First-principles data

Task: estimate the r²SCAN result for MgPd₃Pt₆ (space group P2₁/m).
Answer: shortest Mg–Pt bond length 2.70 Å, first-neighbor distance r(Pt–Pt) 2.73 Å and first-neighbor distance r(Pd–Pd) 2.76 Å

Task: estimate the r2SCAN+U result for Fr₂LiCr₃F₁₂ (space group R-3m).
Answer: shortest Cr–F bond length 1.87 Å, shortest Li–F bond length 2.05 Å and shortest Fr–F bond length 3.11 Å

Q: What does r²SCAN give for Zr₃Be₂B₄ (space group C2/m)?
A: The first-neighbor distance r(B–B) is 1.79 Å, the shortest Be–B bond length is 1.95 Å and the shortest Zr–B bond length is 2.55 Å.

Task: estimate the r2SCAN+U result for Cs₂Cu₃PdF₁₂ (space group R-3m).
Answer: shortest Cu–F bond length 1.90 Å, shortest Pd–F bond length 1.92 Å and shortest Cs–F bond length 3.09 Å

Q: What does r2SCAN+rVV10 give for Cs₃LaEr₂Se₆ (space group C2/m)?
A: The shortest Er–Se bond length is 2.87 Å, the shortest La–Se bond length is 3.00 Å and the shortest Cs–Se bond length is 3.51 Å.

Task: estimate the r2SCAN+rVV10 result for tungsten(VI) nitride chloride (space group P-1).
Answer: shortest W–N bond length 1.71 Å and shortest W–Cl bond length 2.28 Å

Task: estimate the r²SCAN result for TaFe₅Pt₆ (space group Cmmm).
Answer: first-neighbor distance r(Fe–Fe) 2.64 Å, shortest Fe–Pt bond length 2.68 Å and shortest Ta–Pt bond length 2.71 Å

Q: What does r²SCAN give for Cu₂Au₅In (space group I4/mmm)?
A: The first-neighbor distance r(Au–Au) is 2.86 Å, the shortest Au–In bond length is 2.86 Å and the shortest Cu–Au bond length is 2.86 Å.

Task: estimate the r²SCAN result for V6CoIr (space group Pm-3).
Answer: first-neighbor distance r(V–V) 2.31 Å, shortest V–Co bond length 2.62 Å and shortest V–Ir bond length 2.63 Å

Q: What does r²SCAN give for ScIrAl (space group Pnma)?
A: The shortest Ir–Al bond length is 2.49 Å and the shortest Sc–Ir bond length is 2.77 Å.

Task: estimate the r²SCAN result for RbCdZrF₇ (space group Cmcm).
Answer: shortest Zr–F bond length 2.02 Å, shortest Cd–F bond length 2.24 Å and shortest Rb–F bond length 2.96 Å

Q: What does r²SCAN give for SrCaRh₂Zn (space group Imm2)?
A: The shortest Rh–Zn bond length is 2.55 Å, the shortest Ca–Rh bond length is 3.05 Å and the shortest Sr–Rh bond length is 3.05 Å.